At the PBEsol on r2SCAN+rVV10 geometries level, perovskite-type CaTiO₃ (epitaxial (110) film, in-plane biaxial strain of -2%, orthorhombic Pnma, pseudocubic cell with a ≤ b) (remark: not checked against measurements) shows a mean Born effective charge of Ca along a of 2.44 e, a mean Born effective charge of Ca along b of 2.44 e, a mean Born effective charge of Ca along c of 2.39 e, a mean Born effective charge of Ti along a of 6.88 e, a mean Born effective charge of Ti along b of 6.88 e and a mean Born effective charge of Ti along c of 7.12 e.